Calculated properties

aqueous-phase Si-N cleavage by HF + AcOH in Si(NH₂)₂F-NHSiH₃ (SiN cluster model), 3 further explicit waters, etchant at 1 mol/L, its parts already together, associative path by r2SCAN-D4/SMD//B3LYP-D4 (remark: this method missed its lab check) -> Gibbs free energy of the reactant complex relative to the separated reactants at 25 °C 1.3 kJ mol⁻¹, Gibbs free energy of the first intermediate (adduct) relative to the separated reactants at 25 °C -56.0 kJ mol⁻¹, free energy of intermediate 2 (an adduct) with respect to the isolated reactants at 25 °C -60.2 kJ mol⁻¹, TS3 free energy referenced to the free reactants (Si-O bond making, 25 °C) -41.0 kJ mol⁻¹, Gibbs free energy of the third intermediate (adduct) relative to the separated reactants at 25 °C -83.9 kJ mol⁻¹, G_rel of the 4th intermediate (adduct, 25 °C, separated reactants as reference) -88.3 kJ mol⁻¹
aqueous cleavage of the Si-H bond of Si(BH3⁻)(SiH3)(OH)-H (a cluster model of silicon with boron) by water, 3 further explicit waters, in pure water, direct path with no adduct by LC-ωPBE-D3(BJ)/SMD//B3LYP-D4 (remark: this method missed its lab check) -> Gibbs free energy of the reactant complex relative to the separated reactants at 25 °C 18.6 kJ mol⁻¹, transition-state Gibbs energy with respect to the separated reactants at 25 °C (Si-O bond forming, Si-H bond breaking, 3 hydrogen transfers) 148.3 kJ mol⁻¹, G_rel of the product complex (25 °C, reference: infinitely separated reactants) -59.5 kJ mol⁻¹
aqueous cleavage of the Ge-Ge bond of Ge(GeH3)(OH)2-GeH3 (a cluster model of germanium) by acid hydrolysis with H3O⁺, 3 further explicit waters, etchant at 1 mol/L, direct path with no adduct by r2SCAN-D4/SMD//B3LYP-D4 (remark: this method missed its lab check; probably too high, as the hydronium must stay beside the bond) -> Gibbs free energy of the reactant complex relative to the separated reactants at 25 °C 12.3 kJ mol⁻¹, Gibbs energy of the transition state relative to the separated reactants (Ge-O forms, Ge-Ge breaks and H transfer, 25 °C) 166.2 kJ/mol, G_rel of the product complex (25 °C, reference: infinitely separated reactants) 14.8 kJ mol⁻¹
aqueous cleavage of the Sn-O bond of Sn(CH3)(OH)2-OSn(OH)2CH3 (a cluster model of a tin-oxo resist) by HF2⁻, 3 further explicit waters, etchant at 1 mol/L, a path on which the metal first binds the new group by ωB97M-V/SMD//B3LYP-D4 (remark: this method missed its lab check; includes the metal's uptake of water; the metal may hold too few waters; forms with a further bridge, which can be much lower, were left out) -> Gibbs free energy of the reactant complex relative to the separated reactants at 25 °C 13.7 kJ mol⁻¹, G(first intermediate) − G(separated reactants) at 25 °C (intermediate with the bond intact and a new non-water group on the metal) -26.3 kJ mol⁻¹, free energy of the second transition state (formation of the Sn–F bond) relative to the isolated reactants at 25 °C -5.3 kJ mol⁻¹, Gibbs free energy of the second intermediate (bond intact, new non-water ligand on the metal) relative to the separated reactants at 25 °C -52.4 kJ mol⁻¹, G(TS3, 2 H transfers) − ΣG(isolated reactants) at 25 °C -21.7 kJ mol⁻¹, free energy of intermediate 3 with respect to the isolated reactants at 25 °C (bond not yet cleaved, metal bearing a new group other than water) -53.7 kJ mol⁻¹
the aqueous cleavage of the Sn-O bond of Sn(OH)3-OIn(OH)2(H2O) (a cluster model of an oxide of In, Ga, Zn or Sn, such as IGZO or ITO) by HF2⁻, 3 further explicit waters, etchant at 1 mol/L, a path on which the metal first binds the new group by LC-ωPBE-D3(BJ)/SMD//B3LYP-D4 (remark: this method missed its lab check; includes the metal's uptake of water; the metal may hold too few waters; forms with a further bridge, which can be much lower, were left out) -> Gibbs free energy of the reactant complex relative to the separated reactants at 25 °C -60.8 kJ mol⁻¹, Gibbs free energy difference ΔG at 25 °C of transition state 1 (Sn-F formation accompanied by H transfer) with respect to the sum of the isolated reactants -54.2 kJ mol⁻¹, G(first intermediate) − G(separated reactants) at 25 °C (intermediate with the bond intact and a new non-water group on the metal) -102.1 kJ mol⁻¹, free energy of the second transition state (formation of the Sn–F bond) relative to the isolated reactants at 25 °C -58.5 kJ mol⁻¹, Gibbs free energy of the second intermediate (bond intact, new non-water ligand on the metal) relative to the separated reactants at 25 °C -122.5 kJ mol⁻¹, ΔG(separated reactants → Sn-O cleavage TS3) at 25 °C -65.2 kJ mol⁻¹
the aqueous cleavage of the Si-Si bond of Si(SiH3)(OH)2-SiH3 (a cluster model of silicon) by HCl, 3 further explicit waters, etchant at 1 mol/L, its parts already together, direct path with no adduct by LC-ωPBE-D3(BJ)/SMD//B3LYP-D4 (remark: this method missed its lab check) -> Gibbs free energy of the reactant complex relative to the separated reactants at 25 °C 9.1 kJ mol⁻¹, Gibbs energy at 25 °C of the activated complex (forming Si···Cl, breaking Si···Si, transfer of 3 H) minus that of the isolated reactants 119.4 kJ mol⁻¹, G_rel of the product complex (25 °C, reference: infinitely separated reactants) -69.3 kJ mol⁻¹
F⁻ attack on SiH₃-H in water with cleavage of the Si–H bond, 3 further explicit waters, etchant at 1 mol/L, associative path by LC-ωPBE-D3(BJ)/SMD//B3LYP-D4 (remark: this method missed its lab check) -> Gibbs free energy of the reactant complex relative to the separated reactants at 25 °C 27.8 kJ mol⁻¹, activation free energy from the separated reactants to the first transition state (Si–F bond formation) at 25 °C 67.1 kJ mol⁻¹, Gibbs free energy change for forming the intermediate adduct from the separated reactants at 25 °C 60.7 kJ mol⁻¹, relative Gibbs energy of TS2 (Si-H cleavage and H transfer, 25 °C, separated reactants = 0) 112.1 kJ mol⁻¹, G_rel of the product complex (25 °C, reference: infinitely separated reactants) -13.2 kJ mol⁻¹
combined attack of HF and H₃O⁺ on Si(OH)₃-OH with Si–O bond breaking in aqueous medium, 3 further explicit waters, etchant at 1 mol/L, its parts already together, associative path by ωB97M-V/SMD//B3LYP-D4 (remark: this method missed its lab check) -> Gibbs free energy of the reactant complex relative to the separated reactants at 25 °C 25.6 kJ mol⁻¹, G_rel of the 1st TS (Si–F formation with 3-fold H transfer, 25 °C, separated reactants as reference) 59.3 kJ mol⁻¹, Gibbs free energy change for forming the intermediate adduct from the separated reactants at 25 °C 13.0 kJ mol⁻¹, free energy of the second transition state (Si–O bond breaking) relative to the isolated reactants at 25 °C 20.5 kJ mol⁻¹, G_rel of the product complex (25 °C, reference: infinitely separated reactants) -2.8 kJ mol⁻¹
splitting of the Ti–N bond of Ti(OH)₃-NHTi(OH)₃ (a molecular model of the oxidised surface of titanium nitride) on reaction with HF in water, 3 further explicit waters, etchant at 1 mol/L, a path on which the metal first binds the new group by ωB97M-V/C-PCM//B3LYP-D4 (remark: this method missed its lab check; includes the metal's uptake of water; the metal may hold too few waters; forms with a further bridge, which can be much lower, were left out) -> Gibbs free energy of the reactant complex relative to the separated reactants at 25 °C -34.6 kJ mol⁻¹, activation free energy from the separated reactants to the first transition state (Ti–F bond formation) at 25 °C -21.4 kJ mol⁻¹, relative Gibbs energy ΔG of the intermediate (bond uncleaved, incoming non-water group bound to the metal, 25 °C, separated reactants as zero) -47.5 kJ mol⁻¹, free energy of the second transition state (Ti–N bond breaking) relative to the isolated reactants at 25 °C -37.9 kJ mol⁻¹, G_rel of the product complex (25 °C, reference: infinitely separated reactants) -117.9 kJ mol⁻¹
aqueous cleavage of the Si-O bond of Si(CH3)3-OSi(OH)3 (a cluster model of a silylated oxide or low-k film) by HCl, 3 further explicit waters, etchant at 1 mol/L, its parts already together, direct path with no adduct by ωB97M-V/SMD//B3LYP-D4 (remark: this method missed its lab check) -> Gibbs free energy of the reactant complex relative to the separated reactants at 25 °C 13.2 kJ mol⁻¹, free-energy barrier from the separated reactants for Si–Cl bond formation and Si–O bond cleavage with hydrogen transfer at 25 °C 95.7 kJ mol⁻¹, G_rel of the product complex (25 °C, reference: infinitely separated reactants) 44.5 kJ mol⁻¹
GeH₂(OH)–TeGeH₃ + H2O (aqueous Ge–Te cleavage, GeTe cluster model), 3 further explicit waters, in pure water, direct path with no adduct by ωB97M-V/SMD//B3LYP-D4 (remark: this method missed its lab check) -> Gibbs free energy of the reactant complex relative to the separated reactants at 25 °C 15.0 kJ mol⁻¹, free-energy barrier from the separated reactants for Ge–O bond formation and Ge–Te bond cleavage with hydrogen transfer at 25 °C 67.7 kJ mol⁻¹, G_rel of the product complex (25 °C, reference: infinitely separated reactants) 53.3 kJ mol⁻¹
the aqueous cleavage of the Si-Si bond of Si(SiH3)2(OH)-SiH3 (a cluster model of silicon) by water, 3 further explicit waters, in pure water, associative path by DLPNO-CCSD(T)/CBS//B3LYP-D4 plus ωB97M-V/SMD solvation (remark: this method missed its lab check) -> Gibbs free energy of the reactant complex relative to the separated reactants at 25 °C 14.5 kJ mol⁻¹, G_rel of the 1st TS (Si–O formation with 2-fold H transfer, 25 °C, separated reactants as reference) 110.8 kJ mol⁻¹, Gibbs free energy change for forming the intermediate adduct from the separated reactants at 25 °C 110.3 kJ mol⁻¹, free energy of the second transition state (Si–Si bond breaking, 2 hydrogen transfers) with respect to the isolated reactants at 25 °C 119.2 kJ mol⁻¹, G_rel of the product complex (25 °C, reference: infinitely separated reactants) -69.9 kJ mol⁻¹
the aqueous cleavage of the Si-N bond of Si(NH2)2(OH)-NH2 (a cluster model of silicon nitride) by HF2⁻, 3 further explicit waters, etchant at 1 mol/L, associative path by LC-ωPBE-D3(BJ)/SMD//B3LYP-D4 (remark: this method missed its lab check) -> Gibbs free energy of the reactant complex relative to the separated reactants at 25 °C 10.5 kJ mol⁻¹, activation free energy from the separated reactants to the first transition state (Si–F bond formation) at 25 °C 35.7 kJ mol⁻¹, Gibbs free energy of the first intermediate (adduct) relative to the separated reactants at 25 °C -19.7 kJ mol⁻¹, free energy of intermediate 2 (an adduct) with respect to the isolated reactants at 25 °C -29.7 kJ mol⁻¹, free energy of the second transition state (Si–N bond breaking) relative to the isolated reactants at 25 °C -9.6 kJ mol⁻¹, G_rel of the product complex (25 °C, reference: infinitely separated reactants) -22.0 kJ mol⁻¹
Si-O bond breaking (silylated oxide or low-k film cluster: SiF₃-OSi(CH₃)₃, etching species: HF₂⁻, solvent: water), 3 further explicit waters, etchant at 1 mol/L, associative path by ωB97M-V/C-PCM//B3LYP-D4 (remark: this method missed its lab check) -> Gibbs free energy of the reactant complex relative to the separated reactants at 25 °C 40.1 kJ mol⁻¹, Gibbs free energy of the first intermediate (adduct) relative to the separated reactants at 25 °C -7.6 kJ mol⁻¹, Gibbs free energy of TS2 (Si–F bond formation and 4 H transfers) relative to the separated reactants at 25 °C 22.4 kJ mol⁻¹, free energy of intermediate 2 (an adduct) with respect to the isolated reactants at 25 °C -25.5 kJ mol⁻¹, ΔG(separated reactants → Si-O cleavage TS3) at 25 °C -0.4 kJ mol⁻¹, G_rel of the product complex (25 °C, reference: infinitely separated reactants) -23.4 kJ mol⁻¹
F⁻-induced Si–N bond scission in Si(NH₂)₃-NHSi(NH₂)₃ (a cluster representing silicon nitride) in water, 3 further explicit waters, etchant at 1 mol/L, associative path by ωB97M-V/SMD//B3LYP-D4 (remark: this method missed its lab check) -> Gibbs free energy of the reactant complex relative to the separated reactants at 25 °C 29.5 kJ mol⁻¹, activation free energy from the separated reactants to the first transition state (Si–F bond formation) at 25 °C 70.2 kJ mol⁻¹, Gibbs free energy of the first intermediate (adduct) relative to the separated reactants at 25 °C 49.4 kJ mol⁻¹, Gibbs free energy of the second transition state (H transfer) relative to the separated reactants at 25 °C 77.5 kJ mol⁻¹, free energy of intermediate 2 (an adduct) with respect to the isolated reactants at 25 °C 65.0 kJ mol⁻¹, ΔG(separated reactants → Si-N cleavage TS3) at 25 °C 72.8 kJ mol⁻¹
Si-O bond breaking by HF(aq) in SiO₂ modeled as a Si(OH)F₂-OSiH₃ cluster, 3 further explicit waters, etchant at 1 mol/L, associative path by PBE0-D3(BJ)/SMD//B3LYP-D4 (remark: this method missed its lab check) -> Gibbs free energy of the reactant complex relative to the separated reactants at 25 °C 15.2 kJ mol⁻¹, G_rel of the 1st TS (Si–F formation with 2-fold H transfer, 25 °C, separated reactants as reference) 38.0 kJ mol⁻¹, Gibbs free energy of the first intermediate (adduct) relative to the separated reactants at 25 °C 11.2 kJ mol⁻¹, free energy of intermediate 2 (an adduct) with respect to the isolated reactants at 25 °C 32.2 kJ mol⁻¹, ΔG(separated reactants → Si-O cleavage TS3) at 25 °C 34.2 kJ mol⁻¹, G_rel of the product complex (25 °C, reference: infinitely separated reactants) 22.2 kJ mol⁻¹
aqueous-phase reaction of HCl with SiH₂(SiH₃)-SiH₃ (Si cluster model) that breaks the Si-Si bond, 3 further explicit waters, etchant at 1 mol/L, its parts already together, direct path with no adduct by LC-ωPBE-D3(BJ)/SMD//B3LYP-D4 (remark: this method missed its lab check) -> Gibbs free energy of the reactant complex relative to the separated reactants at 25 °C 27.5 kJ mol⁻¹, Gibbs energy of the transition state relative to the separated reactants (Si-Cl forms, Si-Si breaks and H transfer, 25 °C) 135.0 kJ/mol, G_rel of the product complex (25 °C, reference: infinitely separated reactants) -24.2 kJ mol⁻¹
Al-O bond breaking by H₃PO₄(aq) in Al₂O₃ modeled as an AlF₂(H₂O)-OAl(OH)₂(H₂O) cluster, 3 further explicit waters, etchant at 1 mol/L, a path on which the metal first binds the new group by r2SCAN-D4/SMD//B3LYP-D4 (remark: this method missed its lab check; includes the metal's uptake of water; the metal may hold too few waters; forms with a further bridge, which can be much lower, were left out) -> Gibbs free energy of the reactant complex relative to the separated reactants at 25 °C -27.5 kJ mol⁻¹, activation free energy from the separated reactants to the first transition state (Al–O bond formation) at 25 °C -12.6 kJ mol⁻¹, relative Gibbs energy ΔG of the intermediate (bond uncleaved, incoming non-water group bound to the metal, 25 °C, separated reactants as zero) -54.6 kJ mol⁻¹, free energy of the second transition state (Al–O bond breaking) relative to the isolated reactants at 25 °C -21.4 kJ mol⁻¹, G_rel of the product complex (25 °C, reference: infinitely separated reactants) -45.4 kJ mol⁻¹
the aqueous cleavage of the Si-C bond of Si(OH)3-CH2SiH3 (a cluster model of SiC or SiCO) by water, 2 further explicit waters, in pure water, direct path with no adduct by DLPNO-CCSD(T)/CBS//B3LYP-D4 plus ωB97M-V/SMD solvation (remark: this method missed its lab check) -> Gibbs free energy of the reactant complex relative to the separated reactants at 25 °C 16.6 kJ mol⁻¹, Gibbs energy of the transition state relative to the separated reactants (Si-O forms, Si-C breaks and H transfer, 25 °C) 202.6 kJ/mol, G_rel of the product complex (25 °C, reference: infinitely separated reactants) -67.6 kJ mol⁻¹
the aqueous cleavage of the Sn-O bond of Sn(OH)3-OSn(OH)3 (a cluster model of SnO2) by H3PO4, 3 further explicit waters, etchant at 1 mol/L, a path on which the metal first binds the new group by ωB97M-V/C-PCM//B3LYP-D4 (remark: this method missed its lab check; includes the metal's uptake of water; the metal may hold too few waters; forms with a further bridge, which can be much lower, were left out) -> Gibbs free energy of the reactant complex relative to the separated reactants at 25 °C -41.3 kJ mol⁻¹, Gibbs free energy difference ΔG at 25 °C of transition state 1 (Sn-O formation accompanied by H transfer) with respect to the sum of the isolated reactants -33.0 kJ mol⁻¹, G(first intermediate) − G(separated reactants) at 25 °C (intermediate with the bond intact and a new non-water group on the metal) -41.3 kJ mol⁻¹, Gibbs free energy of the second intermediate (bond intact, new non-water ligand on the metal) relative to the separated reactants at 25 °C -99.1 kJ mol⁻¹, G_rel of the product complex (25 °C, reference: infinitely separated reactants) -36.7 kJ mol⁻¹
the aqueous cleavage of the Si-N bond of Si(NH2)3-NHSiH3 (a cluster model of silicon nitride) by NH2O⁻, 3 further explicit waters, etchant at 1 mol/L, associative path by r2SCAN-D4/SMD//B3LYP-D4 (remark: this method missed its lab check) -> Gibbs free energy of the reactant complex relative to the separated reactants at 25 °C 11.7 kJ mol⁻¹, activation free energy from the separated reactants to the first transition state (Si–O bond formation) at 25 °C 43.2 kJ mol⁻¹, Gibbs free energy of the first intermediate (adduct) relative to the separated reactants at 25 °C 26.8 kJ mol⁻¹, Gibbs free energy of the second transition state (H transfer) relative to the separated reactants at 25 °C 49.7 kJ mol⁻¹, free energy of intermediate 2 (an adduct) with respect to the isolated reactants at 25 °C 56.7 kJ mol⁻¹, G_rel of the product complex (25 °C, reference: infinitely separated reactants) -0.7 kJ mol⁻¹
peracetic acid (PAA) oxidation of the Si–Si bond of the Si model cluster SiF₃–SiH₃ in aqueous solution, 3 further explicit waters, etchant at 1 mol/L, multistep oxidation by r2SCAN-D4/SMD//B3LYP-D4 (remark: this method missed its lab check) -> Gibbs free energy of the reactant complex relative to the separated reactants at 25 °C 25.3 kJ mol⁻¹, Gibbs free energy difference ΔG at 25 °C of transition state 1 (Si-O formation accompanied by H transfer) with respect to the sum of the isolated reactants 27.9 kJ mol⁻¹, Gibbs free energy change for forming the intermediate adduct from the separated reactants at 25 °C 11.8 kJ mol⁻¹, free energy of the second transition state (Si–O bond forming, Si–Si and O–O bonds breaking, hydrogen transfer) with respect to the isolated reactants at 25 °C 3.5 kJ mol⁻¹, G_rel of the product complex (25 °C, reference: infinitely separated reactants) -512.3 kJ mol⁻¹
H₃O⁺-assisted cleavage of the Ga–N bond by HF in water for the Ga(OH)₂(H₂O)-NHGa(OH)₂(H₂O) cluster model of GaN, 3 further explicit waters, etchant at 1 mol/L, its parts already together, a path on which the metal first binds the new group by ωB97M-V/SMD//B3LYP-D4 (remark: this method missed its lab check; includes the metal's uptake of water; the metal may hold too few waters; forms with a further bridge, which can be much lower, were left out) -> Gibbs free energy of the reactant complex relative to the separated reactants at 25 °C -35.3 kJ mol⁻¹, activation free energy from the separated reactants to the first transition state (Ga–F bond formation) at 25 °C -11.1 kJ mol⁻¹, relative Gibbs energy ΔG of the intermediate (bond uncleaved, incoming non-water group bound to the metal, 25 °C, separated reactants as zero) -63.4 kJ mol⁻¹, free energy of the second transition state (Ga–N bond breaking) relative to the isolated reactants at 25 °C 13.9 kJ mol⁻¹, G_rel of the product complex (25 °C, reference: infinitely separated reactants) -74.3 kJ mol⁻¹
aqueous SiH₂-Si + H2O reaction (Si–Si cleavage, (100)-like edge of the H-capped Si10 cage), 3 further explicit waters, in pure water, direct path with no adduct by PBE0-D3(BJ)/SMD//B3LYP-D4 (remark: this method missed its lab check) -> Gibbs free energy of the reactant complex relative to the separated reactants at 25 °C 18.7 kJ mol⁻¹, ΔG of the intermediate vs. separated reactants (bond broken, new group bound to the center, 25 °C) 101.2 kJ mol⁻¹, free energy of the second transition state (2 hydrogen transfers) with respect to the isolated reactants at 25 °C 97.8 kJ mol⁻¹, G_rel of the product complex (25 °C, reference: infinitely separated reactants) -9.5 kJ mol⁻¹